N3 Sc1 W1 (P21/m, No. 11) was studied in B3PW91, where its calculated lowest direct bandgap equals 2.436 eV.

Within LDA, MgO (Fm-3m) (+1% uniaxial strain along [111]) is found to have a calculated lowest direct bandgap of 4.670 eV. When unstrained MgO (rock-salt, Fm-3m) is measured, the band gap is 7.8 eV (approximate).

B2 Ba1 Si1 Te6 (P1, No. 1) (with the lattice vectors of BaB2SiSe6) was studied in HLE17, where its calculated lowest direct bandgap equals 1.218 eV.

Within HSE, Au1 Br1 Rb2 (R3m, No. 160) (with the lattice vectors of Rb2AuI) is found to have a calculated lowest direct bandgap of 3.505 eV.